Simulation summary

Ti8PbO9 in R3m, far configuration
functional: GFN1-xTB (tight binding)
density of states within about 0.4 eV of the Fermi level: 1.774 states/eV per atom

C11b Cr2Al in I4/mmm
functional: r²SCAN+rVV10
density of states within about 0.4 eV of the Fermi level: 0.721 states/eV per atom

BaAgAlH6 in F-43m, neutral silver vacancy, 36-atom supercell
functional: DFT (PBEsol)
density of states within about 0.4 eV of the Fermi level: 0.098 states/eV per atom

Co2AlSi2 in P-3m1
functional: MS-PBEl
density of states within about 0.4 eV of the Fermi level: 0.324 states/eV per atom